First-principles data

B3LYP-D4/C-PCM predicts that the second transition state in the aqueous oxidation of the Si-Ge bond of SiH(GeH3)2-GeH3 (a cluster model of SiGe) by H2O2 with F⁻ (3 further explicit waters, etchant at 1 mol/L, its parts already together, multistep oxidation; at this point: Ge-O forms, Si-Ge breaks, O-O breaks and H transfer) has a Si–Ge(leaving group) distance of 2.514 angstrom and a magnitude of the imaginary wavenumber of 521 cm-1. B3LYP-D4/C-PCM predicts that the fourth intermediate in the aqueous cleavage of the Si-Ge bond of SiF3-Ge(SiH3)3 (a cluster model of SiGe) by OH⁻ (3 further explicit waters, etchant at 1 mol/L, associative path; at this point: with the bond broken and a new group on the center) has a Si–Ge(leaving group) distance of 5.072 angstrom. B3LYP-D4/C-PCM gives the second transition state in the aqueous oxidation of the Si-Ge bond of SiF3-Ge(GeH3)3 (a cluster model of SiGe) by peracetic acid (3 further explicit waters, etchant at 1 mol/L, multistep oxidation; at this point: Si-O forms) a Si–Ge(leaving group) distance of 2.391 angstrom, a magnitude of the imaginary wavenumber of 80 cm-1, a length of the forming Si–O bond of 2.605 angstrom and a ∠(incoming group···central atom–leaving group) of 171 degrees. B3LYP-D4/C-PCM gives the second transition state in the aqueous cleavage of the Si-Ge bond of SiH(OH)2-GeH3 (a cluster model of SiGe) by NH2O⁻ (3 further explicit waters, etchant at 1 mol/L, associative path; at this point: Si-Ge breaks) a Si–Ge(leaving group) distance of 2.785 angstrom and a magnitude of the imaginary wavenumber of 68 cm-1.